Calculated properties

Task: estimate the PBE result for LaY5O9 (space group Cm) (-0.8% biaxial strain in the (001) plane).
Answer: maximum first-shell bond length around lanthanum 2.809 Å and ε$_{⊥}$ (normal to the (001) plane) 0.506 %

Task: estimate the r2SCAN result for YLaNa$_{2}$O$_{4}$ (space group C2/m) (-3% [100] uniaxial strain).
Answer: maximum first-shell bond length around lanthanum 2.439 Å and strain averaged over the two transverse directions 0.417 %

Task: estimate the PBE result for LuLaF$_{6}$ (space group P2/m) (+0.8% [010] uniaxial strain).
Answer: maximum first-shell bond length around lanthanum 2.474 Å and strain averaged over the two transverse directions -0.165 %

Task: estimate the PBEsol result for Ga$_{2}$NiLa (space group Cmmm) (under 12 GPa).
Answer: maximum first-shell bond length around lanthanum 3.218 Å and volumetric change -9.817 %